DFT results

PBEsol run on Ge7C (P3m1), (11-20) surface, 5.7 Å film finished: average DOS within approximately ±0.2 eV of the Fermi level = 0.210 states/eV per atom
r2SCAN run on B1 TaC, (001) slab, 6.7 Å film finished: average DOS within approximately ±0.2 eV of the Fermi level = 0.305 states/eV per atom
LDA run on B33 HfNi (Cmcm) finished: average DOS within approximately ±0.2 eV of the Fermi level = 0.634 states/eV per atom, ⟨v_F⟩ = 3.417 10⁵ m/s
PBE run on VMoAs2 (No. 164) finished: average DOS within approximately ±0.2 eV of the Fermi level = 0.595 states/eV per atom, ⟨v_F⟩ = 3.154 10⁵ m/s
BLYP run on CoWP (No. 62), (010) slab, 3.7 Å film finished: average DOS within approximately ±0.2 eV of the Fermi level = 0.955 states/eV per atom
LDA run on Fe2Co5 (C2/m), (100) surface, 3.9 Å film finished: average DOS within approximately ±0.2 eV of the Fermi level = 1.594 states/eV per atom, spin polarization ratio near the Fermi energy = -72.50 %, largest local magnetic moment (spin contribution) = 2.830 Bohr magnetons
r2SCAN run on 2H-TaS2, freestanding sheet, 3 layers finished: average DOS within approximately ±0.2 eV of the Fermi level = 0.726 states/eV per atom
PBEsol run on NbWS2Se2 (Pm), sheet, 1 layer finished: average DOS within approximately ±0.2 eV of the Fermi level = 0.409 states/eV per atom
r2SCAN run on AgNiAl (No. 107) finished: average DOS within approximately ±0.2 eV of the Fermi level = 0.383 states/eV per atom, ⟨v_F⟩ = 7.389 10⁵ m/s
PBE run on SrAl2Si2 (No. 164), (10-11) slab, 13.1 Å film (remark: doubtful) finished: average DOS within approximately ±0.2 eV of the Fermi level = 0.076 states/eV per atom
RPBE run on TaCu (R-3m), (11-20) surface, 9.7 Å film (remark: doubtful) finished: average DOS within approximately ±0.2 eV of the Fermi level = 0.754 states/eV per atom
AM05 run on PdNiSi2 (Pmc21) finished: average DOS within approximately ±0.2 eV of the Fermi level = 0.259 states/eV per atom
PBE run on rock-salt YAs (No. 225), (001) slab, 14.6 Å film finished: average DOS within approximately ±0.2 eV of the Fermi level = 0.094 states/eV per atom
PW91 run on CoFe, thin film exposing the (010) face, about 10 Å thick ({110} on the underlying cubic axes), with Cu for the outermost Fe finished: average DOS within approximately ±0.2 eV of the Fermi level = 0.967 states/eV per atom, spin polarization ratio near the Fermi energy = -62.12 %, largest local magnetic moment (spin contribution) = 2.648 Bohr magnetons
r2SCAN run on WMo6 (C2/m) finished: average DOS within approximately ±0.2 eV of the Fermi level = 0.556 states/eV per atom
BLYP run on NiCuAl2 (No. 8), (010) slab, 4.4 Å film (remark: doubtful) finished: average DOS within approximately ±0.2 eV of the Fermi level = 0.482 states/eV per atom
r2SCAN run on PdAu (No. 129), (110) slab, 6.1 Å film finished: average DOS within approximately ±0.2 eV of the Fermi level = 0.977 states/eV per atom
PBEsol run on Si2CGe (No. 160) finished: average DOS within approximately ±0.2 eV of the Fermi level = 0.241 states/eV per atom, ⟨v_F⟩ = 8.324 10⁵ m/s
PBEsol run on B2 GaCo (Pm-3m), (110) surface, 12.2 Å film finished: average DOS within approximately ±0.2 eV of the Fermi level = 0.604 states/eV per atom
BLYP run on CdO (Fm-3m), (110) surface, 5.0 Å film finished: average DOS within approximately ±0.2 eV of the Fermi level = 0.341 states/eV per atom
PBE+D3(BJ) run on WTiMo2Te8 (Pm), sheet, 1 layer finished: average DOS within approximately ±0.2 eV of the Fermi level = 0.433 states/eV per atom
PBEsol run on WIrO4 (No. 65), (100) slab, 13.1 Å film finished: average DOS within approximately ±0.2 eV of the Fermi level = 0.493 states/eV per atom
PBEsol run on ordered Zr0.5Ti0.5Si2 (No. 38), (010) slab, 5.4 Å film finished: average DOS within approximately ±0.2 eV of the Fermi level = 0.793 states/eV per atom
rev-vdW-DF2 run on S-phase MgCuAl2, (001) slab, 7.0 Å film finished: average DOS within approximately ±0.2 eV of the Fermi level = 0.387 states/eV per atom